{"compound": "Mg2TaN3 (110) surface", "space_group": "C2/c", "system": "14.9 Å thick film", "method": "vdW-DF-C09", "electron affinity [eV]": 2.33}
{"compound": "AgGa2AsSe2 (100) surface", "space_group": "I-4m2", "system": "4.0 Å thick film", "method": "r2SCAN", "electron affinity [eV]": 4.18}
{"compound": "Sb2OS2", "space_group": "Cmc21", "system": "(100) surface, 5.8 Å film", "method": "r2SCAN", "remark": "doubtful: the cells may differ in a second way, such as a distortion that only some of them made, so their differences needn't come from the stated change", "electron affinity [eV]": 4.41}
{"compound": "Bi3Sb3S4Te5", "space_group": "P1", "system": "sheet, 1-layer", "method": "rVV10", "remark": "doubtful", "electron affinity [eV]": 4.58}
{"compound": "TlHF2 (100) surface", "space_group": "I4/mcm", "system": "14.6 Å thick film", "method": "r2SCAN", "electron affinity [eV]": 3.02}
{"compound": "HgGeSe (100) surface", "space_group": "P21/m", "system": "3.9 Å thick film", "method": "PBEsol", "electron affinity [eV]": 3.99}
{"compound": "MgCu2SiSSe3", "space_group": "Cm", "system": "(010) surface, 11.9 Å film", "method": "HSE12", "electron affinity [eV]": 3.49}
{"compound": "YHBrI", "space_group": "P63mc", "system": "sheet, 4-layer slab", "method": "rVV10", "remark": "doubtful", "electron affinity [eV]": 2.87}
{"compound": "Li5ReN4 (010) surface", "space_group": "Pmmn", "system": "6.7 Å thick film", "method": "r2SCAN", "electron affinity [eV]": 1.33}
{"compound": "InSiTe3", "system": "sheet", "method": "r2SCAN", "electron affinity [eV]": 4.38}
{"compound": "Ca3VN3", "space_group": "Cmcm", "system": "(001) surface, 5.0 Å film", "method": "HSE06", "electron affinity [eV]": 1.70}
{"compound": "Ga2AlN3 (110) surface", "space_group": "C2221", "system": "8.5 Å thick film", "method": "LDA", "electron affinity [eV]": 5.91}
{"compound": "HfVSnS6", "space_group": "Cm", "system": "sheet, 2-layer slab", "method": "r2SCAN+rVV10", "electron affinity [eV]": 6.20}
{"compound": "InGeGaTe3", "space_group": "P3m1", "system": "(11-20) surface, 6.3 Å film", "method": "HSE06", "remark": "doubtful: this k-mesh is coarse for a metal", "electron affinity [eV]": 4.26}
{"compound": "Cu2CdGeSe4", "space_group": "Pmn21", "system": "(010) surface, 13.7 Å film", "method": "r2SCAN", "electron affinity [eV]": 4.86}
{"compound": "ordered In0.4Al0.6N (100) surface", "space_group": "C2", "system": "14.6 Å thick film", "method": "r2SCAN+D3(BJ)", "electron affinity [eV]": 3.33}